Q: What does r2SCAN ΔSCF on r2SCAN+rVV10 geometries give for an O atom (in C2H6AlO; bonded to H and Al; accepting an H bond from O) of the adsorbed product of the step O-AlEt2* + H2O → O-AlEt(OH)* + C2H6 (earlier: AlEt3 monomer binds at O-H and loses Et as C2H6) on silanol-terminated SiO2 (α-cristobalite, (101) face) with 4.9 single ≡Si–OH sites per nm² (surface concentration Γ = 0.61 nm⁻²) (remark: not checked against measurements; the product may have lower forms)?
A: The XPS chemical shift of O 1s vs. O bonded to 2 H in H2O(g) is -2.22 eV, the initial-state contribution to the O 1s core-level shift relative to O bonded to 2 H in gas-phase H2O is -0.22 eV and the final-state relaxation contribution to the O 1s chemical shift from oxygen bonded to 2 hydrogen atoms in the free H2O molecule is -2.00 eV.

Q: What does LAK ΔSCF on r2SCAN geometries give for an O atom (neighbours Ga at 1.86 Å (which has 4 O), Ga at 1.92 Å (4 O), In at 2.12 Å (6 O), In at 2.62 Å (6 O); 2.42 Å from the defect) at interstitial H (charge -1; as H on metal; nearest metals Ga at 1.9 Å, In at 2.0 Å, Zn at 2.5 Å, In at 3.0 Å and In at 3.1 Å) in amorphous 2:1:1 indium-gallium-zinc oxide (remark: not checked against measurements; a learned potential made the glass; usually not the lowest form at this charge; without the cell's charged background, about 0.2 eV higher per unit of positive charge)?
A: The O 1s core-level shift (CLS) from the mean O binding energy in the pristine film is 0.39 eV.

Task: estimate the HSE06 ΔSCF result for an O atom (bonded to 3 Al at 1.74 to 1.90 Å; 2.5 Å from the defect's centre; 5.1 Å into the amorphous Al2O3 from the interface) at an O vacancy (charge 0; 5.1 Å into the amorphous Al2O3 from the interface) in a stack of all-amorphous Al2O3-on-InGaZnO4 stack (remark: atoms' shifts narrowly missed their lab check; one small model of the interface; the band offset between the layers probably has the wrong sign).
Answer: O 1s XPS peak shift toward higher binding energy from the average position inside the amorphous InGaZnO4 before the defect is introduced -0.10 eV

Q: What does HSE06 ΔSCF on r2SCAN geometries give for an O atom (neighbours Ga at 1.86 Å (which has 4 O), In at 2.15 Å (6 O), In at 2.35 Å (6 O), In at 2.45 Å (6 O)) in non-crystalline InGaZnO4 formed by cooling at 270 kelvin per picosecond (quenched sample no. 1, free of defects) (remark: not checked against measurements; a learned potential made the glass)?
A: The O 1s core-level shift (CLS) from the mean O binding energy in the pristine film is 0.08 eV.

Q: What does r2SCAN ΔSCF give for an O atom (neighbours In at 2.09 Å (which has 5 O), In at 2.11 Å (5 O), In at 2.15 Å (5 O); 1.93 Å from the defect) at an O vacancy (charge +2; the missing O was bonded to 4 In; nearest metals In at 2.1 Å, In at 2.4 Å, In at 2.5 Å, In at 2.6 Å and Zn at 3.7 Å) in amorphous 5:1:3 indium-gallium-zinc oxide (remark: not checked against measurements; a learned potential made the glass; without the cell's charged background, about 0.2 eV higher per unit of positive charge)?
A: The O 1s core-level shift (CLS) from the mean O binding energy in the pristine film is 0.09 eV.

Task: estimate the HSE06 ΔSCF result for an O atom (bonded to 2 Si at 1.62 to 1.63 Å with an angle of 145°; 3.5 Å from the defect's centre; 3.8 Å into the amorphous SiO2 from the interface at the Si face (0001) of 4H-SiC) at a Si dangling bond (backed by three O) (charge -1; 4.7 Å into the amorphous SiO2 from the interface at the Si face (0001) of 4H-SiC) in a stack of SiO2 on the polar faces of 4H-SiC (remark: atoms' shifts narrowly missed their lab check; one small model of the interface).
Answer: ΔEB(O 1s) relative to the same atom in the defect-free system -0.96 eV

Task: estimate the PBEsol ΔSCF on HSE06 geometries result for an O atom (bonded to 2 Si at 1.64 Å with an angle of 143°; 4.1 Å from the defect's centre; 0.1 Å into the Si from the interface) at a Si dangling bond (backed by three Si) (charge -1; 0.2 Å into the Si from the interface) in a stack of HfSiO4 on Si(001) (remark: atoms' shifts narrowly missed their lab check; one small model of the interface).
Answer: ΔEB(O 1s) relative to the same atom in the defect-free system -0.30 eV, initial-state component of the O 1s CLS vs. the same atom in the defect-free cell -0.29 eV and final-state (screening) contribution to the O 1s binding energy shift relative to the same atom in the defect-free structure -0.01 eV

Task: estimate the PBEsol ΔSCF on HSE06 geometries result for an O atom (bonded to 1 Si at 1.67 Å and 2 In at 2.09 to 2.24 Å; 2.7 Å from the defect's centre; 0.3 Å into the amorphous SiO2 from the interface) at an O vacancy with added 2 F (charge 0; 1.3 Å into the amorphous InGaZnO4 from the interface) in a stack of amorphous SiO2 on amorphous InGaZnO4 (remark: atoms' shifts narrowly missed their lab check; one small model of the interface).
Answer: ΔEB(O 1s) relative to the same atom in the defect-free system 0.36 eV, initial-state component of the O 1s CLS vs. the same atom in the defect-free cell 0.36 eV and final-state (screening) contribution to the O 1s binding energy shift relative to the same atom in the defect-free structure 0.00 eV

Task: estimate the r2SCAN ΔSCF result for the H_i–F_O center in MgO (charge 0, atom: O with 6 Mg at 2.03 to 2.16 Å, 2.3 Å from the defect) (remark: such values missed their lab check).
Answer: O 1s XPS chemical shift relative to the defect-free host -0.33 eV, O 1s BE shift due to initial-state effects, relative to the perfect lattice -0.29 eV and final-state relaxation contribution to the O 1s BE shift from the perfect-lattice value -0.04 eV

Q: What does LAK ΔSCF on r2SCAN geometries give for an O atom (neighbours Zn at 1.90 Å (which has 4 O), Zn at 1.99 Å (4 O), Zn at 2.01 Å (4 O), Zn at 2.05 Å (4 O); 2.31 Å from the defect) at interstitial H (charge -1; as H on metal; nearest metals Zn at 1.8 Å, In at 1.9 Å, Zn at 2.0 Å, Zn at 3.0 Å and In at 3.1 Å) in non-crystalline In-Zn oxide of metal composition In:Zn = 1:1 (remark: not checked against measurements; a learned potential made the glass; it may ionize in a larger cell; usually not the lowest form at this charge; without the cell's charged background, about 0.2 eV higher per unit of positive charge)?
A: The O 1s core-level shift (CLS) from the mean O binding energy in the pristine film is -0.32 eV.

Q: What does PBEsol ΔSCF on HSE06 geometries give for an O atom (bonded to 2 Si at 1.63 Å with an angle of 163°; 3.3 Å from the defect's centre; 2.2 Å into the amorphous SiO2 from the interface) at a Si dangling bond (backed by three Si) with added F (charge 0; at the interface) in a stack of SiO2/Si(001) (remark: atoms' shifts narrowly missed their lab check; one small model of the interface)?
A: The O 1s XPS peak shift toward higher binding energy from the average position inside the amorphous SiO2 before the defect is introduced is -0.14 eV, the initial-state contribution to the O 1s core-level shift relative to the mean line position inside defect-free amorphous SiO2 is 0.21 eV and the final-state term in ΔEB(O 1s), taking the interior mean of the defect-free amorphous SiO2 as zero is -0.35 eV.

Task: estimate the LAK ΔSCF on r2SCAN geometries result for an O atom (bonded to 2 Hf at 1.99 to 2.11 Å and 1 Ti at 2.11 Å; 2.1 Å into the amorphous HfO2 from the electrode's outer plane) in a stack of amorphous HfO2 between TiN(001) electrodes (remark: atoms' shifts narrowly missed their lab check; one small model of the interface; the stack has a lower, rebuilt form; the shift's zero is unsure by a few tenths of an eV).
Answer: O 1s core-electron binding energy shift (ΔCEBE), zeroed at the mean for amorphous HfO2 lying 3 to 5.5 Å from the metal -0.67 eV